Calculated properties

At the r²SCAN level, Rb4AuBr2Cl in P2/m shows a calculated band gap of 3.76 eV.
At the vdW-DF2 level, Nb3Te4 in P63/m, no. 176 shows a DOS near EF (about ±0.4 eV) of 0.471 states/eV per atom.